gaseous SiHI2SiCl3
functional: ωB97X-D3(BJ)
dipole moment μ: 0.84 D

diamond cubic elemental silicon, substitutional Ge next to substitutional Te, charge +1, spin 1/2, about C3v symmetry, nucleus: Si with 4 Si at 2.35 to 2.36 Å, 3.61 Å from the atom with the most spin, mean of 3 alike
functional: HSE06
remark: probably depends on the cell's size; sensitive to the k-mesh
net spin within the atom's Voronoi cell: 0.008 electrons
d-projected spin magnetization within the atom's PAW sphere: 0.001 electrons

wurtzite aluminium nitride (P63mc), Si substituting for Al next to a N vacancy, net spin 0 μB at charge 0 and 1 μB at charge -1
functional: HSE06
remark: such energies were too low in their lab check
Eem^vert (e⁻ capture, initial q = 0): 0.05 eV
vertical absorption energy for exciting an electron from the defect at charge -1 to the conduction band: 1.65 eV
vertical transition energy for radiative hole capture, initial charge state -1: 3.94 eV
vertical absorption energy for exciting a valence band electron to the defect at charge 0: 5.54 eV

AlH(CH3)2_ad on the IrAl(110) facet terminated by both Al and Ir and already bearing PF3 at a surface density of 2.9 nm⁻², 1.02 nm² cell
functional: rev-vdW-DF2
remark: this method missed its lab check on clean surfaces; a bond is so stretched that an adsorbate may be little more than its pieces; it may split as it lands
ΔΔE_ads vs. clean surface (positive = weaker binding): 0.20 eV